Calculated properties

monoclinic Au5Ag4Pt2 (space group C2/m, monoclinic) by r2SCAN meta-GGA → optical dielectric constant (real part, 633 nm) -11, imaginary part of the dielectric function at 633 nm 13
tetragonal W4TiSi10 (space group I4/mmm, tetragonal) by r2SCAN meta-GGA → optical dielectric constant (real part, 633 nm) 18, imaginary part of the dielectric function at 633 nm 13
rhombohedral Au5Li5Ge2 (space group R-3m, rhombohedral) by r2SCAN meta-GGA → optical dielectric constant (real part, 633 nm) -6.2, imaginary part of the dielectric function at 633 nm 17
tetragonal AlCr5V4 (space group P4/mmm, tetragonal) by r2SCAN meta-GGA → optical dielectric constant (real part, 633 nm) 17, imaginary part of the dielectric function at 633 nm 20
monoclinic LaCaN4 (space group C2, monoclinic) by r2SCAN meta-GGA → optical dielectric constant (real part, 633 nm) -4.2, imaginary part of the dielectric function at 633 nm 1.0
tetragonal Pt6FeV (space group P4/mmm, tetragonal) by r2SCAN meta-GGA → optical dielectric constant (real part, 633 nm) -14, imaginary part of the dielectric function at 633 nm 43
cubic In2Y6BO (space group Fm-3m, cubic) by r2SCAN meta-GGA → optical dielectric constant (real part, 633 nm) 7.9, imaginary part of the dielectric function at 633 nm 17
tetragonal Pd3Ni4Mo (space group I4/mmm, tetragonal) by r2SCAN meta-GGA → optical dielectric constant (real part, 633 nm) -14, imaginary part of the dielectric function at 633 nm 35